Simulation summary

crystal & system & method & remark & s-electron gain inside the atomic sphere vs. the same atom with no defect \\
\hline
amorphous form of InGaZnO4 & Ga atom (with a share of the trapped electrons; neighbours O at 1.88, 1.88, 1.90, 2.07 and 2.09 Å; nearest metal In at 2.93 Å; 2.24 Å from the defect) at an O vacancy (charge 0; the missing O was bonded to 3 In and 1 Ga; nearest metals In at 1.7 Å, In at 2.2 Å, Ga at 2.2 Å, In at 2.3 Å and Ga at 3.5 Å) & r2SCAN & a learned potential made the glass; it may ionize in a larger cell & 0.05 \\